crystal & space group & theory & V atomic magnetic moment μ(V) [μ_B] \\
\hline
VAl$_{2}$MgO$_{6}$ & P1 & r2SCAN+U & 0.78 \\